Simulation summary

Q: What does GGA-PBE give for the tetragonal MgKSb(100) surface in P4/nmm (9.7 Å thick layer)?
A: The avg. NN distance r_NN is 3.078 Å, the extent of the slab's atomic coordinates along the surface normal is 7.401 Å and the shortest interatomic contact is 2.784 Å.